compound  space group  system  theory  result
Zr2Ni7(110) slab  C2/m, #12  terminated by Ni over Zr, Ni and Ni  r2SCAN  vacuum work function 3.61 eV
Bi6ZnO7(PO4)2  C2, #5  substitutional Fe impurity at the Zn site  HSE06  (+1/+2) thermodynamic transition level above the valence band edge 0.07 eV; (+1/+2) thermodynamic transition level below the conduction band edge 3.99 eV; (0/+1) thermodynamic transition level above the valence band edge 2.45 eV; (0/+1) thermodynamic transition level below the conduction band edge 1.61 eV; (-1/0) thermodynamic transition level above the valence band edge 3.76 eV; (-1/0) thermodynamic transition level below the conduction band edge 0.30 eV
K3Ta2AsS11(110) slab  Cc, #9  terminated by 2 S over K, from the bulk band edges  HSE06  E_vac − E_VBM 6.26 eV
Cu2V6O15  P-1, #2  -  r2SCAN+U  V/N 11.6 Å3/atom